First-principles data

1. CaMg2Hg2 in I4/mmm, constrained to the CaMg2Au2 lattice: LDA minimum optical phonon frequency ω_min at the Γ point (imaginary modes negative) 70.15 1/cm
2. TaP in I41md: SG4 minimum optical phonon frequency ω_min at the Γ point (imaginary modes negative) 145.3 1/cm